We ran DFT (LDA) on Zr2CN4 [P-3m1] and found that its E_f is -1.40 eV/atom.